DFT results

Task: estimate the transition-state theory on HSE06-D3(BJ)//r2SCAN+rVV10 result for the etch step (*O)2SiF2 + HF(g) + H2O(g) → (*O)SiF3 + *OH + H2O(g) (HF breaking the Si-O back bond, with H2O as the proton's relay; once the site has reacted with 1 HF) on α-quartz SiO2 (10-10) slab, vicinal silanol coverage 7.6 nm⁻² (1.31 nm² cell) (remark: r2SCAN+rVV10 missed its lab check on barriers; a lower path may exist).
Answer: decadic logarithm of the barrier-crossing rate constant in s⁻¹ from the adsorbed state at 25 °C -11.1, decadic logarithm of the barrier-crossing rate constant in s⁻¹ from the adsorbed state at 250 °C -1.8 and decadic logarithm of the barrier-crossing rate constant in s⁻¹ from the adsorbed state at 600 °C 3.2